Simulation summary

FeIr2Al3 (P4/mmm) / r²SCAN / formation energy from the elements -0.77 eV atom⁻¹
Al2In2PAsSb2 (Fmm2) / DFT-LDA / formation energy from the elements -0.22 eV atom⁻¹
RuNiRh (I4mm) / r²SCAN / formation energy from the elements 0.10 eV atom⁻¹
Y6CN2O3 (C2/m) / HSE / formation energy from the elements -2.29 eV atom⁻¹
ScSiTe3 (P-31m) / SCAN+rVV10 / formation energy from the elements -0.74 eV atom⁻¹
Ti3Se2 (I4/mmm) / r2SCAN+rVV10 / formation energy from the elements -1.07 eV atom⁻¹
Pb3Sn2ZnTe6 (C2/m) / GGA-PBEsol / formation energy from the elements -0.28 eV atom⁻¹
In3GaS4Te2 (P1) / SCAN+rVV10 / formation energy from the elements -0.58 eV atom⁻¹
NbRh2Zn (I4/mmm) / RPA@r2SCAN / formation energy from the elements -0.57 eV atom⁻¹
La2I5Br (Amm2) / r2SCAN+D3(BJ) / formation energy from the elements -2.13 eV atom⁻¹
NaAlSe2 (I-42d) / r2SCAN-L / formation energy from the elements -1.18 eV atom⁻¹
CaRuGa2 (P4/mmm) / SCAN / formation energy from the elements -0.40 eV atom⁻¹
AlLa2Y (P4mm) / rMS-RPBEl / formation energy from the elements -0.18 eV atom⁻¹
TaNbCo3Ni (R3m) / r²SCAN / formation energy from the elements -0.07 eV atom⁻¹
Co4Al3Ge (Pmmm) / HSE (remark: doubtful) / formation energy from the elements -0.39 eV atom⁻¹
Au6Sb3TeSe2 (Cm) / N12 (remark: doubtful: it includes the strain energy of another functional's geometry) / formation energy from the elements 0.05 eV atom⁻¹